{"formula": "parallel bilayer of GaSe-type AlSe on ZrS2 midway between AbC AbbA and AbC BccB stacking", "case": "site order bottom to top, uppercase = anion, coherently strained layers", "xc": "DFT (LDA)", "remark": "not checked against measurements", "energy relative to AbC AbbA stacking [meV per unit cell]": 23.34, "vertical distance between the nearest atomic planes of adjacent layers [angstrom]": 3.082, "potential step (top vacuum minus bottom vacuum) [mV]": 161.3}
{"formula": "bilayer of GaSe-type GaInS2 (S-Ga-In-S from the bottom) on PtSe2 in AbC BccB stacking", "case": "site order bottom to top, uppercase = anion, coherently strained layers", "xc": "optB86b-vdW", "remark": "not checked against measurements; sensitive to the choice of valence shells", "energy relative to AbC AbbA stacking [meV per unit cell]": 12.25, "vertical distance between the nearest atomic planes of adjacent layers [angstrom]": 3.102}